Computed values

DFT (r2SCAN) run on amorphous InGaZnO4 of low density (5.24 g/cm³), H atom (of a hydroxyl; nearest O at 0.966 and 2.39 Å; its O has Zn at 1.96 Å (which has 4 O), In at 2.13 Å (5 O)) at interstitial H (charge +1; as a hydroxyl; nearest metals Zn at 2.5 Å, In at 2.7 Å, Ga at 3.2 Å, Ga at 3.4 Å and Zn at 3.5 Å) (remark: such values missed their lab check, which had only other elements; a learned potential made the glass) finished: ²H quadrupole coupling constant C_Q = 0.301 MHz, quadrupolar asymmetry = 0.03